Simulation summary

Calculations on CoZnO2 (space group P3m1) (P3m1 order with 17% unlike pairs) with DFT (PBEsol) yield an average volume per atom of 11.5 Å³ per atom. Calculations on orthorhombic Li5EuIn (space group Pnma, No. 62) with PBE+U yield an average volume per atom of 22.6 Å³ per atom. Calculations on Li8TiO6 (space group P63cm) with r2SCAN meta-GGA yield a single-crystal elastic constant C33 of 136.5 GPa, a single-crystal elastic constant C44 of 63.50 GPa, a Poisson's ratio (Voigt–Reuss–Hill average) of 0.227, a polycrystalline longitudinal sound velocity of 7.995 km s⁻¹, a transverse wave speed cT in a polycrystalline solid of 4.752 km s⁻¹ and a θD from the mean sound velocity of 741.3 K. With PBE+D3(BJ), we obtain for beta-BiI (+2% uniaxial strain along [100]) a distance from Bi to its farthest first-shell neighbor of 3.128 angstrom and a ⟨ε⊥⟩ of -0.627 %.